When IrPtNi<sub>6</sub>Si<sub>8</sub> in Pm (+2.4% isotropic strain within the (001) plane) is calculated with GFN1-xTB (tight binding) (remark: doubtful: it relaxed to a cell whose proportions differ from the given one's by over 8%), the energy relative to the unstrained cell is 6.028 meV/atom and the mean in-plane stress, positive in tension is 2.802 GPa.
When Ta2Nb4AsP5 in Imm2 (+0.75% biaxial strain in the (001) plane) is calculated with PET-OMAD-S (machine-learned potential), the energy relative to the unstrained cell is 1.893 meV/atom and the mean in-plane stress, positive in tension is 2.483 GPa.